With PBE, averaged at 300 K, we obtain for SrCu2SiSe4 in I222 an average hole effective mass of 0.43 m0.
With r2SCAN+rVV10, averaged at 300 K, we obtain for Zn$_{2}$GeSiAs$_{4}$ in C2, no. 5 an average hole effective mass of 0.32 m0.